According to ωB97M(2) with measured sublimation enthalpies and rev-vdW-DF2's formation energy of the solid, the reaction TiCl4(g) + 13 AlH(CH3)2(g) → Al3Ti(s) + 6 Al(CH3)3(g) + 4 Al(CH3)2Cl(g) + 13/2 H2(g) (remark: the same calculation in ωB97M-V missed its lab check) has a ΔH(298 K) of reaction of -7.74 eV.

According to r²SCAN, wurtzite AlN with Y on 16.7% of the cation sites, with the dopants filling adjacent basal planes in turn (stress-free, Al40Y8N48 cell) (remark: the same calculation in r2SCAN+rVV10 missed its lab check) has an optical dielectric constant normal to the c-axis of 4.90 and an ε_∞,∥ of 4.76.

According to r2SCAN with HSE06 band edges, Se incorporated on the C sublattice in 3C-carborundum [F-43m] (remark: a further charge may be stable) has a highest stable defect charge state of 2 e and a lowest thermodynamically stable charge state of 0.00 e.

At the PBEsol level, a 5-atom Rh cluster on bare RuO2(110) (lowest flat-lying form) (remark: the slab's magnetism may be an artefact) shows a minimum Rh–Rh distance within the cluster of 2.43 Å, a nearest-neighbour distance to surface O of 1.93 Å, a net Bader charge of the cluster of 1.67 e, a cluster net spin magnetic moment from Hirshfeld analysis of 0.0 μ_B and an adhesion energy of the cluster to the support, without cluster relaxation energy (positive = attractive) of 10.82 eV.